Computed values

Within DFT (r2SCAN), TaLi₃O₄ (space group Pnma) is found to have a density of 4.77 g/cm^3 and an E_coh of 5.67 eV/atom.
Within DFT (r2SCAN), wurtzite BN is found to have a K0 of 392 GPa. When it is measured, the bulk modulus is 400 GPa (wurtzite, 300 K).
W₃BaN₆ (space group P6̄2m) was studied in DFT (r2SCAN), where its density equals 8.60 g/cm^3, its energy relative to the most stable decomposition products equals 261 meV atom⁻¹, its E_coh equals 5.90 eV/atom and its electronic density of states at the Fermi level N(EF) equals 0.60 per eV per atom.
A neutral vanadium-site vacancy in VB₂O₄ (space group C2/c) (V-rich) was studied in r2SCAN+U, where its E_form equals 2.65 eV.
The (011̄5) surface plane of Nb₂Ti₃Sr₄O₁₅ (space group R3̄m) was studied in DFT (r2SCAN), where its surface energy per unit area equals 1.10 J m-2.
The (101̄4) surface plane of ScNaSe₂ (space group R3̄m) was studied in DFT (r2SCAN), where its VBM depth below vacuum equals 5.25 eV.
TiNb2Si6 (space group C222) was studied in DFT (r2SCAN), where its net spin moment equals 0.00 μB/atom.
The (010) surface of Nb3Ir2B4 (space group Immm) was studied in DFT (r2SCAN), where its WF equals 4.81 eV.
The (110) surface of FeNiAl2 (space group Fm-3m) was studied in DFT (r2SCAN), where its surface energy per unit area equals 1.98 J m-2.
Chevrel-phase Mo₃Te₄ was studied in r2SCAN+rVV10, where its K0 equals 43 GPa.
LiKSi₁₀O₂₁ (space group P2/c) was studied in r2SCAN+rVV10, where its net spin moment equals 0.00 μB/atom.
Al₃Zn₂Cu₃ (space group R3̄m) was studied in DFT (r2SCAN), where its density equals 5.60 g/cm^3, its energy relative to the most stable decomposition products equals 74 meV atom⁻¹, its E_coh equals 3.29 eV/atom and its electronic density of states at the Fermi level N(EF) equals 0.26 per eV per atom.
The (130) surface of Sc4GeS2 (space group Cmcm) was studied in DFT (r2SCAN), where its WF equals 3.46 eV.
Within DFT (PBEsol), Sc₂Ba₂O₅ (space group P4/mmm) is found to have a net spin moment of 0.00 μB/atom.
Within DFT (r2SCAN), RhMn₁₁Se₁₂ (space group C2/m) is found to have a net spin moment of 0.17 μB/atom.
Within DFT (r2SCAN), the (10-11) surface of C40 TiSi2 (space group P6222) is found to have a surface energy per unit area of 1.60 J m-2.